Simulation summary

NH₂NH adsorbate on Rh(211) precovered with acetylacetonate (acac) at an areal density of 1.7 nm⁻², 1.78 nm² cell, acac: acetylacetonate by optB88-vdW//rev-vdW-DF2 (remark: the same calculation in rev-vdW-DF2 missed its lab check on clean surfaces) => ΔE_f [NH₃(g)/H₂(g) reference] 0.48 eV